| Formula | Space group | Functional | Energy above the rivals' mixture by the RPA [meV per atom] |
|---|---|---|---|
| Co4 Ge6 Mn1 | I-42m | the RPA on the rivals' mixture (on r2SCAN's orbitals) | 5 |
| N3 Ta1 Zr1 | Pnma | the RPA on the rivals' mixture (on r2SCAN's orbitals) | 17 |
| B1 Ca2 N3 Sr1 | P4/mmm | the RPA on the rivals' mixture (on r2SCAN's orbitals) | 52 |
| Mg1 Pd5 Te1 | P4/mmm | the RPA on the rivals' mixture (on r2SCAN's orbitals) | -43 |